Calculated properties

In3PAs2 (100) (I-4m2, tetragonal), 6.4 Å film by DFT-r2SCAN -> γ_surf 0.66 J/m2
ScAuGe (10-10) (P63mc, hexagonal), 11.2 Å film by MACE-MPA-0 (machine-learned potential) -> γ_surf 1.26 J/m2
CoAl2 (11-20) (P-3m1, trigonal), 5.5 Å film by DFT-PBEsol -> γ_surf 1.79 J/m2
CsCl-type cobalt aluminide (110), 10.0 Å film by DFT-PBEsol -> γ_surf 2.43 J/m2
HfZrO4 (P21/c), (010) surface, 9.7 Å film by DFT-PBEsol -> γ_surf 1.30 J/m2
PtPdTe4 (P21/c), (001) surface, 6.6 Å film by PET-MAD-S 1.6 (machine-learned potential) -> γ_surf 0.16 J/m2
CaLa5 (010) (C2/m, monoclinic), 7.5 Å film by DFT-PBE -> γ_surf 0.78 J/m2
molybdenum diphosphide (010) (Cmc21, orthorhombic), 22.3 Å film by DFT-PBE (remark: doubtful: it includes the strain energy of another functional's geometry) -> γ_surf 1.28 J/m2